* TaHfSi$_2$O$_8$ [C2/m], -1.5% equibiaxial strain in (100): r2SCAN (remark: doubtful) N(E) within ~0.4 eV of E$_F$ 0.079 states/eV per atom
* Hf$_2$TaC$_2$Si [P3m1]: PBEsol N(E) within ~0.4 eV of E$_F$ 0.316 states/eV per atom
* Ni$_3$PdSi$_4$ [Pmc2$_1$]: PBE N(E) within ~0.4 eV of E$_F$ 0.290 states/eV per atom
* Zr$_2$HfN$_3$ [C2/m]: PBEsol N(E) within ~0.4 eV of E$_F$ 0.319 states/eV per atom